DFT results

Ga$_3$AlNP$_3$ (No. 156), neutral gallium-on-aluminum antisite, 32-atom supercell, elemental reference states by GGA-PBEsol → ΔE$_f$ 0.32 eV
Mg$_2$Cd$_4$HgSe$_7$ (No. 160), neutral mercury-on-magnesium antisite (site 2 of 2), 42-atom supercell, elemental reference states by HSE (remark: doubtful: it includes the strain energy of another functional's geometry) → ΔE$_f$ 2.20 eV
Ca2Sb2O7 (Fd-3m), neutral Ca vacancy, 44-atom cell, from the pure elements by MACE-MPA-0 (machine-learned potential) → ΔE$_f$ 9.13 eV
ordered Sn$_{0.1875}$Ge$_{0.0625}$Si$_{0.75}$ (No. 8), neutral tin-on-silicon antisite (site 5 of 12), 32-atom supercell, elemental reference states by PET-OMat-S (machine-learned potential) → ΔE$_f$ 0.71 eV